- O3-type sodium chromium disulfide (space group R-3m, rhombohedral), neutral V_Cr defect, cell size N_atoms = 28: mBJ total spin moment per cell 15 Bohr magnetons, maximum site-projected spin moment 2.718 Bohr magnetons